DFT-PBEsol gives GaMnMoC (space group P-3m1) a density of states within about 0.2 eV of the Fermi level of 0.445 states/eV per atom, a spin polarisation near the Fermi level of -32.99 %, a shear modulus (Hill average) of 100.9 GPa, a Young's modulus (Hill average) of 256.9 GPa, an elastic constant C11 of 300.4 GPa and an elastic constant C12 of 78.64 GPa.

DFT-PBEsol predicts that In2Au4Ca (space group I4/mmm) (-2% biaxial strain in the (100) plane) has a density of states within about 0.2 eV of the Fermi level of 0.303 states/eV per atom, an energy relative to the unstrained cell of 6.991 meV/atom and a mean in-plane stress, positive in tension of -2.910 GPa.

optB88-vdW gives Y2NiZn3 (space group Pmm2) a density of states within about 0.2 eV of the Fermi level of 0.804 states/eV per atom.

DFT-r2SCAN gives Ba2Cu4Sn3Bi (space group P-4m2) (-2% biaxial strain in the (100) plane) (remark: doubtful) a density of states within about 0.2 eV of the Fermi level of 0.515 states/eV per atom.

AM05 gives Al2Ga2Lu (space group I4/mmm) (+2% biaxial strain in the (001) plane, other dimensions held) a density of states within about 0.2 eV of the Fermi level of 0.427 states/eV per atom.

v2-sregTM predicts that MgCu2WN4 (space group I-42m) (-1.5% uniaxial strain along [100]) has a density of states within about 0.2 eV of the Fermi level of 0.644 states/eV per atom.

mBEEF predicts that In2La2Ge2O (space group I4/mmm) (on the lattice of La2Y2Ge2O) has a density of states within about 0.2 eV of the Fermi level of 0.475 states/eV per atom.

DFT (LDA) gives AgCu5P (space group P4/mmm) a density of states within about 0.2 eV of the Fermi level of 0.326 states/eV per atom.

DFT-r2SCAN predicts that cubic LaH2 has a density of states within about 0.2 eV of the Fermi level of 0.305 states/eV per atom, a mean Fermi velocity of 5.327 10⁵ m/s, a shear modulus (Hill average) of 36.85 GPa, a Young's modulus (Hill average) of 92.78 GPa, an elastic constant C11 of 93.94 GPa and an elastic constant C12 of 49.17 GPa.

DFT-r2SCAN gives In3Pt2 (space group P-3m1) (-1.5% uniaxial strain along [0001]) a density of states within about 0.2 eV of the Fermi level of 0.222 states/eV per atom, an energy relative to the unstrained cell of 1.721 meV/atom and a uniaxial stress, positive in tension of -2.060 GPa.

vdW-DF-C09 predicts that Pt3RuY2Si4 (space group P-4m2) has a density of states within about 0.2 eV of the Fermi level of 0.322 states/eV per atom.

GFN1-xTB (tight binding) predicts that ZrSe3 (space group Cmcm) (-3% biaxial strain in the (010) plane, other dimensions held) has a density of states within about 0.2 eV of the Fermi level of 0.547 states/eV per atom, an energy relative to the unstrained cell of 11.57 meV/atom and a mean in-plane stress, positive in tension of -4.446 GPa.